First-principles data

With r2SCAN, we obtain for an In atom (bonded to 5 O; 3.17 Å from the defect) at interstitial H (charge -1; as H on metal; nearest metals In at 1.7 Å, In at 3.1 Å, In at 3.2 Å, Ga at 3.4 Å and Ga at 3.5 Å) in amorphous In-Ga-Zn-O (In:Ga:Zn = 2:2:1) (remark: such values missed their lab check, which had only other elements; a learned potential made the glass; usually not the lowest form at this charge; includes a lasting rearrangement of the glass) a quadrupole coupling C_Q of ¹¹⁵In of -233 MHz and a field-gradient asymmetry η of 0.53. With r2SCAN, we obtain for an In atom (bonded to 6 O at 2.11 to 2.41 Å) in non-crystalline InGaZnO4 (defect-free, melt-quenched sample 3) (remark: such values missed their lab check, which had only other elements; a learned potential made the glass; the sign means little, as η is near 1) a quadrupole coupling C_Q of ¹¹⁵In of -223 MHz and a field-gradient asymmetry η of 0.93. Calculations on an In atom (bonded to 5 O; 3.41 Å from the defect) at interstitial H (charge +1; as a hydroxyl; nearest metals In at 2.4 Å, In at 2.8 Å, Zn at 2.8 Å, In at 2.8 Å and In at 2.9 Å) in amorphous In-Ga-Zn-O (In:Ga:Zn = 3:1:1) with LAK on r2SCAN geometries (remark: such values missed their lab check, which had only other elements; a learned potential made the glass) yield a quadrupole coupling C_Q of ¹¹⁵In of -82 MHz. Calculations on an In atom (bonded to 5 O and 1 H; to 6 O without the defect; 1.98 Å from the defect) at an O vacancy holding two H (charge 0; as two H on metals; the missing O was bonded to 1 In and 2 Ga; nearest metals Ga at 1.8 Å, In at 2.2 Å, Ga at 2.5 Å, Ga at 2.9 Å and Ga at 3.5 Å) in indium gallium oxide (amorphous, 3 In per 1 Ga) with LAK on r2SCAN geometries (remark: such values missed their lab check, which had only other elements; a learned potential made the glass) yield a quadrupole coupling C_Q of ¹¹⁵In of 113 MHz. With LAK on r2SCAN geometries, we obtain for an In atom (bonded to 5 O; 3.65 Å from the defect) at an O vacancy (charge +2; the missing O was bonded to 1 In and 2 Ga; nearest metals In at 2.1 Å, Ga at 2.2 Å, Ga at 2.3 Å, Ga at 2.7 Å and Ga at 3.2 Å) in amorphous In-Ga oxide (In:Ga = 1:1) (remark: such values missed their lab check, which had only other elements; a learned potential made the glass; includes a lasting rearrangement of the glass) a quadrupole coupling C_Q of ¹¹⁵In of 144 MHz. Calculations on an In atom (neighbours O at 2.13, 2.15, 2.18, 2.19 and 2.46 Å; H at 1.86 Å; nearest metal Zn at 3.10 Å; 1.86 Å from the defect) at interstitial H (charge -1; as H on metal; nearest metals In at 1.9 Å, In at 1.9 Å, In at 3.1 Å, Zn at 3.1 Å and Zn at 3.2 Å) in indium zinc oxide (amorphous, 1 In per 2 Zn) with LAK on r2SCAN geometries (remark: such values missed their lab check, which had only other elements; a learned potential made the glass; usually not the lowest form at this charge) yield a quadrupole coupling C_Q of ¹¹⁵In of 203 MHz and a field-gradient asymmetry η of 0.29. Calculations on an In atom (bonded to 5 O; 2.71 Å from the defect) at interstitial H (charge -1; as H on metal; nearest metals Ga at 1.6 Å, Zn at 2.1 Å, In at 2.7 Å, Zn at 3.2 Å and Ga at 3.3 Å) in amorphous In-Ga-Zn-O (In:Ga:Zn = 1:3:6) with LAK on r2SCAN geometries (remark: such values missed their lab check, which had only other elements; a learned potential made the glass; usually not the lowest form at this charge; includes a lasting rearrangement of the glass) yield a quadrupole coupling C_Q of ¹¹⁵In of -243 MHz. With LAK on r2SCAN geometries, we obtain for an In atom (with a share of the trapped electrons; neighbours O at 2.13, 2.14, 2.14 and 2.21 Å; nearest metal Zn at 2.66 Å; 2.18 Å from the defect) at an O vacancy (charge 0; the missing O was bonded to 1 In and 3 Zn; nearest metals Zn at 1.6 Å, Zn at 1.7 Å, In at 2.2 Å, Zn at 2.6 Å and Zn at 3.1 Å) in indium zinc oxide (amorphous, 1 In per 5 Zn) (remark: such values missed their lab check, which had only other elements; a learned potential made the glass; the sign means little, as η is near 1) a quadrupole coupling C_Q of ¹¹⁵In of -130 MHz and a field-gradient asymmetry η of 0.99. With r2SCAN, we obtain for an In atom (bonded to 6 O; 3.42 Å from the defect) at an O vacancy holding two H (charge 0; as two H on metals; the missing O was bonded to 2 In and 2 Zn; nearest metals Zn at 2.1 Å, Zn at 2.2 Å, In at 2.2 Å, In at 2.5 Å and Zn at 3.5 Å) in amorphous In-Ga-Zn-O (In:Ga:Zn = 1:1:2) (remark: such values missed their lab check, which had only other elements; a learned potential made the glass) a quadrupole coupling C_Q of ¹¹⁵In of -122 MHz and a field-gradient asymmetry η of 0.85. With r2SCAN, we obtain for an In atom (bonded to 5 O and 1 H; to 6 O without the defect; 1.88 Å from the defect) at an O vacancy holding two H (charge +2; as one H on metal and a hydroxyl; the missing O was bonded to 1 In and 3 Zn; nearest metals Zn at 1.7 Å, Zn at 2.2 Å, Zn at 2.2 Å, In at 2.5 Å and Zn at 3.0 Å) in amorphous In-Ga-Zn-O (In:Ga:Zn = 2:1:3) (remark: such values missed their lab check, which had only other elements; a learned potential made the glass) a quadrupole coupling C_Q of ¹¹⁵In of -75 MHz and a field-gradient asymmetry η of 0.83. Calculations on an In atom (with a share of the trapped electrons; neighbours O at 2.03, 2.04, 2.21 and 2.26 Å; nearest metal Zn at 3.10 Å; 2.18 Å from the defect) at an O vacancy (charge 0; the missing O was bonded to 4 In; nearest metals In at 1.5 Å, In at 2.1 Å, In at 2.2 Å, In at 2.6 Å and Zn at 3.7 Å) in amorphous In-Ga-Zn oxide (In:Ga:Zn = 5:1:6) with LAK on r2SCAN geometries (remark: such values missed their lab check, which had only other elements; a learned potential made the glass; the sign means little, as η is near 1) yield a quadrupole coupling C_Q of ¹¹⁵In of -313 MHz and a field-gradient asymmetry η of 1. Calculations on an In atom (bonded to 6 O; 2.65 Å from the defect) at interstitial H (charge -1; as a hydroxyl; nearest metals In at 2.4 Å, In at 2.5 Å, In at 2.6 Å, In at 2.9 Å and In at 3.1 Å) in amorphous In-Ga-Zn-O (In:Ga:Zn = 10:1:1) with LAK on r2SCAN geometries (remark: such values missed their lab check, which had only other elements; a learned potential made the glass; it may ionize in a larger cell; metals trap two of the electrons, and in HSE06 such forms are almost never as stable as charge +1) yield a quadrupole coupling C_Q of ¹¹⁵In of 176 MHz. Calculations on an In atom (bonded to 6 O at 2.14 to 2.24 Å) in amorphous In-Ga-Zn-O (In:Ga:Zn = 2:1:1) (defect-free, melt-quenched sample 2) with r2SCAN with semicore states (remark: such values missed their lab check, which had only other elements; a learned potential made the glass) yield a quadrupole coupling C_Q of ¹¹⁵In of 132 MHz. With HSE06 on r2SCAN geometries, we obtain for an In atom (bonded to 6 O; 3.98 Å from the defect) at an O vacancy (charge 0; the missing O was bonded to 1 In and 2 Ga; nearest metals Ga at 1.3 Å, Ga at 1.6 Å, In at 2.2 Å, In at 3.4 Å and Ga at 3.4 Å) in amorphous In-Ga-Zn-O (In:Ga:Zn = 1:4:1) (remark: such values missed their lab check, which had only other elements; a learned potential made the glass) a quadrupole coupling C_Q of ¹¹⁵In of -148 MHz. Calculations on an In atom (bonded to 5 O; 3.20 Å from the defect) at an O vacancy holding one H (charge -1; as H on metal; the missing O was bonded to 1 In, 1 Ga and 2 Zn; nearest metals Zn at 1.6 Å, In at 2.0 Å, In at 2.2 Å, Zn at 2.3 Å and Ga at 3.0 Å) in amorphous In-Ga-Zn oxide (In:Ga:Zn = 4:2:3) with LAK on r2SCAN geometries (remark: such values missed their lab check, which had only other elements; a learned potential made the glass; it may ionize in a larger cell; metals trap two of the electrons, and in HSE06 such forms are almost never as stable as charge +1) yield a quadrupole coupling C_Q of ¹¹⁵In of 153 MHz. With LAK on r2SCAN geometries, we obtain for an In atom (neighbours O at 2.09, 2.10, 2.17 and 2.26 Å; H at 1.77 Å; nearest metal In at 3.24 Å; 1.77 Å from the defect) at an O vacancy holding one H (charge +1; as H on metal; the missing O was bonded to 2 In and 1 Ga; nearest metals In at 1.9 Å, In at 2.1 Å, Ga at 2.6 Å, Ga at 3.1 Å and Ga at 3.3 Å) in indium gallium oxide (amorphous, 2 In per 1 Ga) (remark: such values missed their lab check, which had only other elements; a learned potential made the glass) a quadrupole coupling C_Q of ¹¹⁵In of -197 MHz and a field-gradient asymmetry η of 0.52. With HSE06 on r2SCAN geometries, we obtain for an In atom (bonded to 5 O; 3.61 Å from the defect) at an O vacancy (charge +2; the missing O was bonded to 4 In; nearest metals In at 2.3 Å, In at 2.5 Å, In at 2.5 Å, In at 2.6 Å and In at 3.1 Å) in non-crystalline In2O3 (remark: such values missed their lab check, which had only other elements; a learned potential made the glass) a quadrupole coupling C_Q of ¹¹⁵In of -225 MHz. Calculations on an In atom (bonded to 6 O at 2.09 to 2.35 Å) in amorphous In-Ga-Zn-O (In:Ga:Zn = 3:1:2) (defect-free, melt-quenched sample 7) with r2SCAN with semicore states (remark: such values missed their lab check, which had only other elements; a learned potential made the glass) yield a quadrupole coupling C_Q of ¹¹⁵In of -292 MHz. Calculations on an In atom (bonded to 5 O; 2.41 Å from the defect) at interstitial H (charge -1; as a hydroxyl; nearest metals Zn at 2.2 Å, In at 2.4 Å, In at 2.6 Å, Ga at 2.7 Å and Zn at 3.2 Å) in amorphous In-Ga-Zn-O (In:Ga:Zn = 4:1:1) with HSE06 on r2SCAN geometries (remark: such values missed their lab check, which had only other elements; a learned potential made the glass; the structure isn't a minimum in HSE06; metals trap two of the electrons, and in HSE06 such forms are almost never as stable as charge +1; includes a lasting rearrangement of the glass) yield a quadrupole coupling C_Q of ¹¹⁵In of 182 MHz. Calculations on an In atom (bonded to 6 O; 3.01 Å from the defect) at interstitial H (charge -1; as a hydroxyl; nearest metals Ga at 2.3 Å, Zn at 2.5 Å, Ga at 2.6 Å, In at 2.8 Å and In at 2.8 Å) in amorphous In-Ga-Zn-O (In:Ga:Zn = 3:2:1) with HSE06 on r2SCAN geometries (remark: such values missed their lab check, which had only other elements; a learned potential made the glass; metals trap two of the electrons, and in HSE06 such forms are almost never as stable as charge +1; includes a lasting rearrangement of the glass; the sign means little, as η is near 1) yield a quadrupole coupling C_Q of ¹¹⁵In of -337 MHz. With r2SCAN, we obtain for an In atom (bonded to 6 O at 2.09 to 2.31 Å) in amorphous In-Ga-Zn oxide (In:Ga:Zn = 2:3:1) (defect-free, quenched sample 1) (remark: such values missed their lab check, which had only other elements; a learned potential made the glass) a quadrupole coupling C_Q of ¹¹⁵In of 217 MHz and a field-gradient asymmetry η of 0.11. Calculations on an In atom (bonded to 5 O; to 6 O without the defect; 2.55 Å from the defect) at an O vacancy holding two H (charge 0; as two H on metals; the missing O was bonded to 1 In and 3 Zn; nearest metals Zn at 1.9 Å, Zn at 2.1 Å, Zn at 2.3 Å, In at 2.6 Å and Zn at 3.1 Å) in amorphous In-Ga-Zn-O (In:Ga:Zn = 1:1:4) with LAK on r2SCAN geometries (remark: such values missed their lab check, which had only other elements; a learned potential made the glass) yield a quadrupole coupling C_Q of ¹¹⁵In of 137 MHz. Calculations on an In atom (with a share of the trapped electrons; neighbours O at 2.10, 2.14, 2.16 and 2.47 Å; nearest metal Ga at 2.65 Å; 2.58 Å from the defect) at interstitial H (charge -1; as a hydroxyl; nearest metals Zn at 2.3 Å, In at 2.5 Å, Zn at 2.5 Å, In at 2.6 Å and Ga at 2.7 Å) in amorphous In-Ga-Zn-O (In:Ga:Zn = 2:1:2) with LAK on r2SCAN geometries (remark: such values missed their lab check, which had only other elements; a learned potential made the glass; it may ionize in a larger cell; metals trap two of the electrons, and in HSE06 such forms are almost never as stable as charge +1; includes a lasting rearrangement of the glass) yield a quadrupole coupling C_Q of ¹¹⁵In of -321 MHz and a field-gradient asymmetry η of 0.73. With HSE06 on r2SCAN geometries, we obtain for an In atom (bonded to 6 O; 3.03 Å from the defect) at interstitial H (charge +1; as a hydroxyl; nearest metals In at 2.5 Å, In at 2.6 Å, In at 2.7 Å, In at 2.9 Å and In at 3.0 Å) in amorphous In-Zn oxide (In:Zn = 5:1) (remark: such values missed their lab check, which had only other elements; a learned potential made the glass) a quadrupole coupling C_Q of ¹¹⁵In of 226 MHz.